In the lab, PbBiO2Br (I4/mmm) shows a band gap of 2.47 eV. HSE gives PbBiO2Br in Cmcm a computed band gap of 2.96 eV.
GGA-PBEsol gives PbThTe in P4/nmm, #129 a ρ_ph(300 K) along the most conductive axis of 8.17 micro-ohm cm, a maximum-to-minimum directional resistivity ratio of 22.84, a Ziman resistivity ρ_e-ph at T = 77 K of 2.48 micro-ohm cm, a temperature coefficient of the phonon-limited resistivity at 300 K of 0.34 % per K, an electron mean free time in the Drude model at 300 K of 22.0 fs and a DFT-PBEsol intraband plasma frequency of 4.30 eV.
r2SCAN+rVV10 gives RbLiCl2 in P4/nmm, #129 a V/N of 25.3 Å³ per atom.
r2SCAN+rVV10 gives RhTaO4 in P-42_1m, #113 a magnetic moment per atom of 0.00 μB/atom.
HSE gives W2Se3S in P-6m2 a computed band gap of 1.18 eV.
DD-RSH-CAM with spin-orbit coupling predicts that Si6B2As4O21 in P3, #143 has a computed E_g^dir − E_g (DD-RSH-CAM) of 0.08 eV.
GGA-PBEsol predicts that Mg2In in I4/mmm, #139 (wavelength: 633, thickness: 10) has a smallest eigenvalue of the plasma frequency tensor of 8.23 eV, a second-largest principal plasma energy ħω_p as a fraction of the largest of 1, a reflectivity at 633 nm of 90 %, a plasmonic FOM (−Re ε/Im ε) at 633 nm of 2.80, a lightness in CIE L*a*b* colour space of 96 and an a* (redness/greenness) of 0.00.
r²SCAN gives CsWO3(OH) in P2_1, #4 (remark: with a line 84% as strong at 753 cm⁻¹) a frequency of the most intense Raman mode in the 700–1400 cm⁻¹ range of 908 1/cm.